{"formula": "Rb2HfIBr5", "sg": "I4mm, #107", "case": "shear strain of +0.75% between the [110] and [001] directions", "xc": "r2SCAN", "mean nearest-neighbour distance [Å]": 2.910, "smallest first-neighbour distance of iodine [Å]": 2.873, "d_max from I to its first coordination shell [Å]": 2.873}